First-principles data

1. Ba4SrTe5 (R-3m, rhombohedral), at 300 K: r²SCAN+rVV10 frequency below which heat is carried in 100 nm grains (50%) 57 cm-1, frequency below which heat is carried in 100 nm grains (90%) 90 cm-1
2. V5Si3 (I4/mcm): r2SCAN highest mode slope 4.9 cm-1/GPa, highest mode Gruneisen parameter 1.83, least Gruneisen parameter of modes from 50 cm-1 0.7, bulk modulus 207 GPa
3. NaCN2H (Pbcm): r2SCAN rms displacement along one axis at 0 K (Na) 0.070 Å, rms displacement along one axis at 0 K (C) 0.066 Å, rms displacement along one axis at 0 K (N) 0.075 Å, rms displacement along one axis at 0 K (H) 0.161 Å
4. BaSrAuP (F-43m, cubic), holes in the valence band: r²SCAN+SOC (remark: The undoped crystal's own electrons and holes change the coefficient by 10 μV/K or more up to 10¹⁹ per cm³ at 900 K, and the second set's often at heavier doping and lower temperature too. Those values hang on the gap, and on giving electrons and holes the same relaxation time. r2SCAN usually makes a gap too narrow. HSE06 gives these bands a gap of 0.91 eV) Seebeck coefficient at 300 K (doping 1e+18 per cm³) 539 μV/K, Seebeck coefficient at 300 K (doping 1e+19 per cm³) 343 μV/K, Seebeck coefficient at 300 K (doping 1e+20 per cm³) 166 μV/K, Seebeck coefficient at 300 K (doping 1e+21 per cm³) 80 μV/K